Simulation summary

## PdNb4Ta5 [P4/mmm], Pd(Nb)⁰ defect (8-fold site), 40-atom cell
DFT-PBEsol results
DOS near EF (about ±0.4 eV): 0.987 states/eV per atom

## TlHgCl(100) slab [P4/nmm], 10.9 Å film
HSE12 results
remark: doubtful: it includes the strain energy of another functional's geometry
surface formation energy: 0.1 J m-2

## AlCo4 [C2/m]
vdW-DF results
net magnetic moment μ: 1.1 μB per atom

## ZnBeTe2 [Pmn21]
DFT (r2SCAN) results
mean atomic volume: 25 Å³/atom

## Bi2Mg2NaRb [P4mm], V(Mg)⁰ defect, 24-atom cell
DFT (r2SCAN) results
remark: doubtful: the moment doesn't fit the electron count, so bands are partly filled on this k-mesh
total magnetic moment per cell: 0.667 μB
highest spin moment of any atom: 0.149 μB

## Rh2MgSi [Cmcm]
rev-vdW-DF2 results
DOS near EF (about ±0.4 eV): 0.522 states/eV per atom

## PdYAs2(101) slab [P4/nmm], 11.1 Å film
TM results
DOS near EF (about ±0.2 eV): 0.577 states/eV per atom

## Ni5Pd2Co2(100) slab [C2/m], 20.5 Å film
hybrid DFT (HSE06) results
DOS near EF (about ±0.2 eV): 0.239 states/eV per atom
spin polarization near the Fermi level: -21.35 %
highest spin moment of any atom: 2.493 μB

## ZnCdMg2Se4 [Cm]
DFT-PBEsol results
heat of formation: -0.9 eV per atom

## Ca2Ir2InSn3 [Cm], (010) surface, 4.3 Å film
HSE12s results
work function φ: 3.6 eV

## Pd2Sc3Mg(110) slab [P4/mmm], 4.7 Å film
r2SCAN+D3(BJ)-ATM results
DOS near EF (about ±0.2 eV): 0.959 states/eV per atom

## SnCdPbS3 [P3m1], S(Pb)⁰ defect, 24-atom cell, from the pure elements
PET-OMat-S (machine-learned potential) results
energy of formation: 1.8 eV

## Sn8IrCoRu2Ca4 [Cm]
DFT-PBEsol results
DOS near EF (about ±0.4 eV): 0.517 states/eV per atom
G_VRH: 41.10 GPa
modulus of elasticity (Hill average): 105.2 GPa
Γ-point frequency of the computational cell's topmost phonon branch: 206.5 cm-1
mixing energy relative to Ca2RuIrSn4 and Ca2RuCoSn4 in the Amm2 structure: -0.022 meV per atom
Poisson's ratio (Hill): 0.280

## SnGe3 [R3m]
DFT (r2SCAN) results
lattice constant a: 4.181 Å
length of lattice vector c: 40.99 Å

## NbMg2N3 [C2/c]
DFT (r2SCAN) results
bulk elastic modulus: 158 GPa

## Zn3Au2Nb [P4/mmm], V(Zn)⁰ defect (next to 8 Au and 4 Zn), 24-atom cell
r2SCAN-L results
DOS near EF (about ±0.4 eV): 0.434 states/eV per atom

## Ga2NiBa(10-10) slab [R-3m], 3.6 Å film
DFT-PBEsol results
work function φ: 3.5 eV

## ZnVHf2(110) slab [P4/mmm], 16.2 Å film
hybrid DFT (HSE06) results
remark: doubtful: the result may owe much to the strain of another method's geometry
work function φ: 3.9 eV

## Hf3ZrTaS6Se4 [Cm]
rev-vdW-DF2 results
DOS near EF (about ±0.4 eV): 0.262 states/eV per atom
mixing energy relative to Hf3Zr2S6Se4 and Hf3Ta2S6Se4 in the Cm structure: 5.859 meV per atom

## YNa2KBr3Cl3 [P1]
DFT (r2SCAN) results
heat of formation: -2.2 eV per atom

## HgCd4Se2Te3(010) slab [R3m], 9.0 Å film
DFT (r2SCAN) results
IP: 5.6 eV

## InAg3Mg2(11-20) slab [P-3m1], 7.0 Å film
DFT (LDA) results
remark: doubtful: it includes the strain energy of another functional's geometry
surface formation energy: 1.0 J m-2

## SnTiSe2Te2 [P2/m], 2D sheet, 1 layer
r2SCAN+D3(BJ) results
average nearest-neighbour interatomic distance: 2.688 Å
thickness between the outermost atoms: 3.640 Å
lattice constant a: 3.733 Å
b: 6.829 Å

## SnNi2Y2, slab model of the (010) surface, about 11 Å thick, with Pt for the outermost Ni
HISS results
calculated bandgap energy: 0.0 eV